First-principles data

## two-atom system of uncharged N and In in free space, lowest potential curve found, separated-atom asymptote set to zero
scalar-relativistic MP2 results
remark: not checked against measurements
interaction energy (1.6 Å apart): 1.066 eV
interaction energy (1.8 Å apart): -0.614 eV
interaction energy (2 Å apart): -1.325 eV

## polar orthorhombic (Pca21) HfO2, (001) film at +2% biaxial strain, uniform polarization reversal with the polar and spacer layers swapping roles
r2SCAN results
remark: the same calculation in r2SCAN+rVV10 missed its lab check; real films switch at far lower fields
intrinsic coercive field from the path's steepest slope (forward): 45.5 MV/cm
intrinsic coercive field from the path's steepest slope (backward): 27.2 MV/cm